| Crystal | Case | Functional | P-H distance at the transition state (a bond that the reaction forms) [Å] | F-H distance at the transition state (a bond that the reaction breaks) [Å] | Lower bound on the transition state's imaginary frequency [cm-1] |
|---|---|---|---|---|---|
| bare (110) facet of GaP | etch step *PH + HF(g) → F (on 1 Ga) + *PH-H (HF splitting its H-F bond; once the site has reacted with 1 HF), 1.25 nm² cell | r2SCAN+rVV10 | 1.74 | 1.15 | 377 |